DFT results

Q: What does r2SCAN+D4 give for telluronevskite (Bi3TeSe2)?
A: The volume is 32 Å³/atom.

Q: What does r²SCAN give for orthorhombic Sc3PS2 [#71]?
A: The volume is 18 Å³/atom.

Q: What does r2SCAN+U give for MnSn2O6 [Pbcn] (temperature: 300) (remark: without scattering by spins)?
A: The lattice thermal conductivity in its best direction at 300 K by the Boltzmann equation in r2SCAN+U is 18.96 W/(m K), the mean lattice thermal conductivity with one isotope of each element at 300 K by the Boltzmann equation in r2SCAN+U is 17.53 W/(m K), the lattice thermal conductivity along a at 300 K by the Boltzmann equation in r2SCAN+U is 15.29 W/(m K), the lattice thermal conductivity along b at 300 K by the Boltzmann equation in r2SCAN+U is 16.72 W/(m K) and the lattice thermal conductivity along c at 300 K by the Boltzmann equation in r2SCAN+U is 18.96 W/(m K).

Task: estimate the r²SCAN result for La3Pd4Zn7 [C2/m].
Answer: width of the hyperbolic range of photon energy 0.00 eV, chroma C* 9, lightness L* 82.4, redness a* -1, yellowness b* 9 and least plasma energy over polarisations 2.85 eV

Task: estimate the r²SCAN result for the (321) surface of Os3Ge7 [Im-3m].
Answer: surface energy 1.4 J/m2

Task: estimate the r2SCAN+rVV10 result for ferroelectric orthorhombic ZrO2.
Answer: bulk modulus 211 GPa
Measurements on ZrO2 (ZrO2 type, 7-coordinated, P21/c) find a bulk modulus of 210 GPa.

Q: What does G0W0@r2SCAN give for cubic Y3Ga5O12 [#230] (gap: G0W0)?
A: The calculated least direct gap by G0W0, before the exciton is 6.05 eV.

Task: estimate the r²SCAN result for K3Nb(O2)4 [I-42m].
Answer: electronic permittivity by r2SCAN 2.67

Task: estimate the r²SCAN result for Fe8Ga2Si [C2/m].
Answer: volume 12 Å³/atom

Q: What does HSE06 give for cubic RbMgBO3 [#198]?
A: The calculated least direct gap is 6.28 eV, the density is 3.33 g/cm³ and the energy above competing phases is 0 meV/atom.

Q: What does Boltzmann equation in r2SCAN+rVV10 give for orthorhombic ordered ZnTe0.8S0.2 [#44]?
A: The share of the lattice thermal conductivity that is tunnelling between modes at 300 K by the Boltzmann equation in r2SCAN is 1.27 %, the ratio of the lattice thermal conductivity in r2SCAN with dispersion forces at 300 K in the best direction to that in the worst is 1.28, the lattice thermal conductivity in r2SCAN with dispersion forces at 300 K in the worst direction is 7.91 W/(m K), the mean width of the phonons, as a share of their frequency, in r2SCAN with dispersion forces at 300 K is 1.3 % and the mean lattice thermal conductivity at 300 K by the Boltzmann equation in r2SCAN is 9.02 W/(m K).

Q: What does r2SCAN+rVV10 give for orthorhombic Mg2CdSeS2 [#36]?
A: The volume is 24 Å³/atom.